First-principles data

transition-state theory on HSE06-D3(BJ)//r2SCAN+rVV10 gives the reaction O-H* + RuO4 → O-RuO3(OH)* on a-InGaZnO4 (6.9 OH/nm²) (A = 1.16 nm², P = 10 Pa) (remark: r2SCAN+rVV10 missed its lab check on sticking probabilities; its electronic state is in doubt; one patch of a glass that a learned potential made; the product can fall back, so it assumes a further step that takes 1 s; the slab has a lower form; with estimated vibrations) a log10 of the net rate per site in s⁻¹, ignoring competing reactions (150 °C) of -17.7, a log10 of the net rate per site in s⁻¹, ignoring competing reactions (250 °C) of -16.7, a log10 of the net rate per site in s⁻¹, ignoring competing reactions (350 °C) of -16.1 and a log10 of the net rate per site in s⁻¹, ignoring competing reactions (450 °C) of -15.6.

transition-state theory on rev-vdW-DF2//r2SCAN+rVV10 predicts that the reaction O-H* + Ru(tmm)(CO)3 → O-Ru(CO)3(tmm·H)* (Ru(tmm)(CO)3 = tricarbonyl(trimethylenemethane)ruthenium) on Si(100)-(2×1), with one OH and one H on each dimer, and every OH on the same side of the row (1.18 nm² cell, gas at 10 Pa) (remark: this method missed its lab check on sticking probabilities; the product can fall back, so it assumes a further step that takes 1 s) has a log10 of the net rate per site in s⁻¹, ignoring competing reactions (150 °C) of -9.5, a log10 of the net rate per site in s⁻¹, ignoring competing reactions (250 °C) of -10.3, a log10 of the net rate per site in s⁻¹, ignoring competing reactions (350 °C) of -10.9 and a log10 of the net rate per site in s⁻¹, ignoring competing reactions (450 °C) of -11.3.

transition-state theory on HSE06-D3(BJ)//r2SCAN+rVV10 gives the reaction O-H* + Ru(tmm)(CO)3 → O-Ru(CO)3(tmm·H)* (Ru(tmm)(CO)3 = tricarbonyl(trimethylenemethane)ruthenium) at a full inhibitor layer of 3-hexyne (bound by hexyne + H* → C6H11*; 2.7 per nm²), less one molecule per cell, on amorphous WO3 surface bearing 4.1 OH groups per square nanometer, a model of the native oxide on W metal (A = 1.46 nm², P = 10 Pa) (remark: not checked against measurements; one patch of a glass that a learned potential made; the product can fall back, so it assumes a further step that takes 1 s; with estimated vibrations) a log10 of the net rate per site in s⁻¹, ignoring competing reactions (150 °C) of -13.8, a log10 of the net rate per site in s⁻¹, ignoring competing reactions (250 °C) of -13.8 and a log10 of the net rate per site in s⁻¹, ignoring competing reactions (350 °C) of -13.8.

transition-state theory on HSE06-D3(BJ)//r2SCAN+rVV10 gives the reaction Hf(NMe2)4 → HfC8H24N4(H)* (in which the surface's O-H bond parts, with what it took from the surface in brackets; Hf(NMe2)4 = tetrakis(dimethylamido)hafnium) at a full inhibitor layer of 1-hexyne (bound by BuCCH + OH* → C6H9* + H2O; 5.0 per nm²), less one molecule per cell, on a-HfO2 (6.7 OH/nm²) (A = 1.19 nm², P = 10 Pa) (remark: not checked against measurements; from a constrained structure, not a true saddle; one patch of a glass that a learned potential made; the product can fall back, so it assumes a further step that takes 1 s; the top may be a constrained point on the way into the layer; with estimated vibrations) a log10 of the net rate per site in s⁻¹, ignoring competing reactions (150 °C) of -14.0, a log10 of the net rate per site in s⁻¹, ignoring competing reactions (250 °C) of -15.3 and a log10 of the net rate per site in s⁻¹, ignoring competing reactions (350 °C) of -16.2.